Simulation summary

Task: estimate the r2SCAN result for an In atom (bonded to 5 O; 2.75 Å from the defect) at interstitial H (charge +1; as a hydroxyl; nearest metals In at 2.7 Å, In at 2.8 Å, In at 3.1 Å, In at 3.2 Å and In at 3.2 Å) in In2O3 (amorphous) (remark: such values missed their lab check, which had only other elements; a learned potential made the glass; includes a lasting rearrangement of the glass).
Answer: nuclear quadrupole interaction constant C_Q(¹¹⁵In) -208 MHz and η_Q 0.30

Q: What does LAK on r2SCAN geometries give for an In atom (bonded to 6 O; 3.96 Å from the defect) at an O vacancy (charge 0; the missing O was bonded to 1 In, 1 Ga and 2 Zn; nearest metals Zn at 2.1 Å, Ga at 2.2 Å, In at 2.3 Å, Zn at 2.4 Å and Zn at 3.0 Å) in low-density a-InGaZnO4 (ρ = 4.75 g/cm³) (remark: such values missed their lab check, which had only other elements; a learned potential made the glass)?
A: The nuclear quadrupole interaction constant C_Q(¹¹⁵In) is 156 MHz.

Q: What does r2SCAN with semicore states give for an In atom (bonded to 5 O at 2.05 to 2.23 Å) in amorphous indium gallium zinc oxide with an atomic ratio of In:Ga:Zn = 2:1:1 (defect-free, melt-quenched sample 1) (remark: such values missed their lab check, which had only other elements; a learned potential made the glass)?
A: The nuclear quadrupole interaction constant C_Q(¹¹⁵In) is -270 MHz.

Task: estimate the r2SCAN with semicore states result for an In atom (bonded to 5 O at 2.05 to 2.28 Å) in amorphous In-Zn-O with In:Zn = 1:1 (defect-free, melt-quenched sample 1) (remark: such values missed their lab check, which had only other elements; a learned potential made the glass).
Answer: nuclear quadrupole interaction constant C_Q(¹¹⁵In) 210 MHz

Q: What does HSE06 on r2SCAN geometries give for an In atom (bonded to 6 O; to 5 O without the defect; 3.36 Å from the defect) at an O vacancy (charge 0; the missing O was bonded to 1 In and 2 Ga; nearest metals In at 1.7 Å, Ga at 1.8 Å, Ga at 2.5 Å, Ga at 3.3 Å and In at 3.4 Å) in amorphous In-Ga-O with In:Ga = 2:1 (remark: such values missed their lab check, which had only other elements; a learned potential made the glass; includes a lasting rearrangement of the glass)?
A: The nuclear quadrupole interaction constant C_Q(¹¹⁵In) is -252 MHz.

Q: What does r2SCAN give for an In atom (bonded to 4 O; to 6 O without the defect; 3.62 Å from the defect) at interstitial H (charge -1; as a hydroxyl; nearest metals Ga at 2.4 Å, In at 2.6 Å, In at 2.7 Å, Ga at 2.8 Å and Ga at 2.9 Å) in amorphous In-Ga oxide (In:Ga = 1:1) (remark: such values missed their lab check, which had only other elements; a learned potential made the glass; the structure isn't a minimum in HSE06; metals trap two of the electrons, and in HSE06 such forms are almost never as stable as charge +1; includes a lasting rearrangement of the glass)?
A: The nuclear quadrupole interaction constant C_Q(¹¹⁵In) is -230 MHz and the η_Q is 0.31.

Task: estimate the r2SCAN result for an In atom (bonded to 6 O; 2.91 Å from the defect) at interstitial H (charge +1; as a hydroxyl; nearest metals Zn at 2.2 Å, In at 2.6 Å, In at 2.7 Å, In at 2.8 Å and In at 2.9 Å) in amorphous indium gallium zinc oxide with an atomic ratio of In:Ga:Zn = 10:1:1 (remark: such values missed their lab check, which had only other elements; a learned potential made the glass).
Answer: nuclear quadrupole interaction constant C_Q(¹¹⁵In) 189 MHz and η_Q 0.38

Task: estimate the LAK on r2SCAN geometries result for an In atom (bonded to 6 O at 2.10 to 2.25 Å) in amorphous In-Ga oxide (In:Ga = 3:1) (defect-free, quenched sample 3) (remark: such values missed their lab check, which had only other elements; a learned potential made the glass).
Answer: nuclear quadrupole interaction constant C_Q(¹¹⁵In) 132 MHz

Q: What does r2SCAN give for an In atom (bonded to 6 O; to 5 O without the defect; 3.56 Å from the defect) at an O vacancy holding one H (charge -1; as H on metal; the missing O was bonded to 3 In; nearest metals In at 1.9 Å, In at 2.2 Å, In at 2.4 Å, In at 2.5 Å and Ga at 3.6 Å) in amorphous indium gallium zinc oxide with an atomic ratio of In:Ga:Zn = 5:1:6 (remark: such values missed their lab check, which had only other elements; a learned potential made the glass; it may ionize in a larger cell; metals trap two of the electrons, and in HSE06 such forms are almost never as stable as charge +1; includes a lasting rearrangement of the glass)?
A: The nuclear quadrupole interaction constant C_Q(¹¹⁵In) is -124 MHz and the η_Q is 0.89.

Q: What does LAK on r2SCAN geometries give for an In atom (bonded to 6 O at 2.05 to 2.63 Å) in amorphous indium gallium zinc oxide with an atomic ratio of In:Ga:Zn = 2:1:2 (defect-free, melt-quenched sample 3) (remark: such values missed their lab check, which had only other elements; a learned potential made the glass)?
A: The nuclear quadrupole interaction constant C_Q(¹¹⁵In) is -264 MHz.

Task: estimate the LAK on r2SCAN geometries result for an In atom (bonded to 6 O; 2.78 Å from the defect) at interstitial H (charge +1; as a hydroxyl; nearest metals Zn at 2.3 Å, Zn at 2.6 Å, Zn at 2.7 Å, In at 2.8 Å and In at 2.8 Å) in amorphous In-Ga-Zn oxide (In:Ga:Zn = 4:2:3) (remark: such values missed their lab check, which had only other elements; a learned potential made the glass).
Answer: nuclear quadrupole interaction constant C_Q(¹¹⁵In) 157 MHz

Task: estimate the HSE06 on r2SCAN geometries result for an In atom (bonded to 6 O at 2.12 to 2.23 Å) in amorphous In-Zn-O with In:Zn = 1:2 (defect-free, melt-quenched sample 2) (remark: such values missed their lab check, which had only other elements; a learned potential made the glass; the sign means little, as η is near 1).
Answer: nuclear quadrupole interaction constant C_Q(¹¹⁵In) 128 MHz

Task: estimate the HSE06 on r2SCAN geometries result for an In atom (bonded to 6 O; 2.73 Å from the defect) at interstitial H (charge -1; as a hydroxyl; nearest metals Zn at 2.4 Å, Zn at 2.6 Å, In at 2.7 Å, In at 2.7 Å and Zn at 2.8 Å) in amorphous indium gallium zinc oxide with an atomic ratio of In:Ga:Zn = 2:1:3 (remark: such values missed their lab check, which had only other elements; a learned potential made the glass; it may ionize in a larger cell; metals trap two of the electrons, and in HSE06 such forms are almost never as stable as charge +1; includes a lasting rearrangement of the glass).
Answer: nuclear quadrupole interaction constant C_Q(¹¹⁵In) -318 MHz

Task: estimate the HSE06 on r2SCAN geometries result for an In atom (bonded to 5 O; to 6 O without the defect; 2.77 Å from the defect) at an O vacancy holding two H (charge +2; as one H on metal and a hydroxyl; the missing O was bonded to 4 In and 1 Zn; nearest metals Zn at 2.0 Å, In at 2.3 Å, In at 2.6 Å, In at 2.7 Å and In at 2.8 Å) in amorphous In-Zn-O with In:Zn = 5:1 (remark: such values missed their lab check, which had only other elements; a learned potential made the glass).
Answer: nuclear quadrupole interaction constant C_Q(¹¹⁵In) 226 MHz